According to DFT-PBEsol, a (11-20) film of Ce2NAs (about 8 Å thick (on the ordered crystal's own axes), with Y for the outermost Ce) has a largest local magnetic moment (spin contribution) of 0.458 μB. At the DFT (r2SCAN) level, Sc2Sb2SeTe5 (Cm) shows a theoretical gap between the highest occupied and lowest unoccupied levels of 0.000 eV. According to optB88-vdW, Bi substituting for Sn in SnWTe4 (P-6m2) (1 in 4) has an electronic density of states near the Fermi level (within about 0.4 eV) of 0.409 states/eV per atom. At the PBE+D3 level, neutral interstitial lithium in trigonal Zn2MgO3 (No. 156) (48-site supercell, all Δμ = 0 relative to the elemental phases) (remark: doubtful: it includes the strain energy of another functional's geometry) shows a formation energy of -0.27 eV. According to HSE06@PBE, the (010) surface of monoclinic InRbBr4 (No. 14) (10.8-Å-thick slab) has an electron affinity χ of 4.10 eV. According to DFT-PBE, MoN (I4/mmm) has an electronic density of states near the Fermi level (within about 0.2 eV) of 0.448 states/eV per atom and a mean carrier speed at the Fermi energy of 4.809 10⁵ m/s. At the DFT-PBE level, a neutral missing chromium atom in triclinic Cr2LiNaO4 (No. 2) (32-atom host supercell) shows a theoretical largest energy gap near the Fermi level of 0.845 eV and a theoretical gap between the highest occupied and lowest unoccupied levels of 0.000 eV. According to DFT (LDA), the (010) surface of monoclinic Ga5P2As2Sb (No. 8) (4.0-Å-thick slab) (remark: doubtful: it includes the strain energy of another functional's geometry) has a γ_surf of 0.65 J m-2. At the MS2 level, a 2D sheet of monoclinic Ga3Te2Se (No. 12) (layer number N = 1) shows an electron affinity χ of 3.61 eV. According to PBE+D3, a neutral Mg vacancy in cubic perovskite RbMgF3 (Pm-3m) (40-atom cell, from the pure elements) (remark: doubtful: it includes the strain energy of another functional's geometry) has a formation energy of 12.66 eV. According to WC, the (010) surface of GaAl2P3 (Imm2) (5.8 Å film) (remark: doubtful: it includes the strain energy of another functional's geometry) has a γ_surf of 1.07 J m-2. At the PBE0@PBE level, orthorhombic Ge5Si (No. 44) shows a theoretical Eg (direct) of 1.772 eV. At the DFT-PBEsol level, orthorhombic Sn2AuSb2 (No. 41) shows an atomic volume of 25.4 Å³/atom. According to DFT-PBEsol, tetragonal NbGeSb (No. 129) has a cell parameter a of 3.694 angstrom and a unit-cell parameter c of 8.187 angstrom. At the DFT-PBEsol level, the (100) surface of Ti2Ni2GeSi (Pmn21) (7.3 Å film) (remark: doubtful: it includes the strain energy of another functional's geometry) shows a γ_surf of 2.65 J m-2. At the DFT-PBEsol level, the (0001) surface of hexagonal Mo3NaSe3 (No. 176) (11.2-Å-thick slab) shows a mean nearest-neighbor separation of 2.635 angstrom, a separation of the film's two opposite outermost atomic planes of 9.017 angstrom and a shortest interatomic distance of 2.467 angstrom. According to DFT (r2SCAN), N substituting for O (next to 2 Ru and 1 Ti) in TiRuO4 (Cmmm) (12.5% N) has an electronic density of states near the Fermi level (within about 0.4 eV) of 0.264 states/eV per atom. At the DFT-PBEsol level, the (10-11) surface of rhombohedral GeBi2Se2Te2 (No. 166) (10.7-Å-thick slab) shows a mean nearest-neighbor separation of 2.765 angstrom, a separation of the film's two opposite outermost atomic planes of 11.37 angstrom and a shortest interatomic distance of 2.501 angstrom. At the DFT-PBE level, the (111) surface of cubic Co (cobalt) (No. 225) (8.1-Å-thick slab) shows an electronic density of states near the Fermi level (within about 0.2 eV) of 0.813 states/eV per atom, a DOS spin polarization near EF of -63.63 % and a largest local magnetic moment (spin contribution) of 1.722 μB. At the PBE+D3(BJ) level, a 2D sheet of 4Hb-tantalum diselenide (layer number N = 1) (remark: doubtful) shows a cleavage energy of 0.69 J m-2. According to DFT-PBEsol, AlGaB2As4 (P-42m) (remark: doubtful: the cell and its end members may not have kept one structure) has an E_mix (ref. Al3GaAs4 and GaB3As4, both P-43m) of 84.46 meV/atom. At the DFT-PBEsol level, Ti2HfCN2 (I4/mmm) shows a c33 of 651.8 GPa, a c44 of 177.1 GPa, a Poisson's ratio (Voigt–Reuss–Hill average) of 0.210, a polycrystalline longitudinal elastic wave velocity vl of 8.010 km/s, a transverse acoustic velocity vT in polycrystalline form of 4.850 km/s and a Debye temperature from elastic wave velocities of 732.1 K. According to DFT-PBE, B4PN3 (P-43m) has a formation enthalpy of -0.53 eV atom⁻¹. According to DFT (LDA), the (100) surface of orthorhombic WTa2 (No. 69) (4.8-Å-thick slab) has a WF of 3.39 eV. At the DFT-PBE level, the (110) surface of HfSnO4 (I41md) (9.6 Å film) shows an electron affinity χ of 5.35 eV. At the SCAN level, the (10-10) surface of In (P63/mmc) (14.5 Å film) shows an electronic density of states near the Fermi level (within about 0.2 eV) of 0.452 states/eV per atom. At the DFT (r2SCAN) level, a gold substitutional in Ag (silver) (1 of 27 replaced) shows a substitution energy E_sub of -0.24 eV. At the PBE+D3(BJ) level, a neutral missing sulfur atom in trigonal WTaSSe3 (No. 156) (24-site supercell, all Δμ = 0 relative to the elemental phases) shows a formation energy of 4.03 eV. At the DFT-PBE level, Hf substituting for Zr (next to 6 N) in Zr4CN3 (R-3m) (25% Hf) shows a cell parameter a of 3.261 angstrom, a unit-cell parameter c of 31.98 angstrom, an average nearest-neighbor distance at the 6-coordinate dopant site of 2.263 angstrom and a lattice volume change on a per-atom basis of -0.915 %. According to HSE03, the (11-20) surface of rhombohedral ordered AlP0.6As0.4 (No. 160) (5.9-Å-thick slab) has a VBM depth below vacuum of 5.80 eV. When AlN (wurtzite, P63mc) is measured, the electron affinity is 1.9 eV (298 K). At the r²SCAN+rVV10 level, the (001) surface of B1 aluminum nitride (14.2-Å-thick slab) shows an electron affinity χ of 1.13 eV. According to DFT-PBEsol, a (010) surface slab of CaF2 (calcium fluoride) (approximately 7 Å thick) has an electron affinity χ of 1.24 eV.